{"formula": "Ba3Ga2Si4", "sg": "C2/m, #12", "case": "(110) facet, 7.9 Å film", "xc": "DFT (LDA)", "remark": "doubtful: it includes the strain energy of another functional's geometry", "E_surf [J/m²]": 0.84}
{"formula": "WCr5", "sg": "C2/m, #12", "xc": "PET-OMat-S (machine-learned potential)", "compression modulus [GPa]": 226}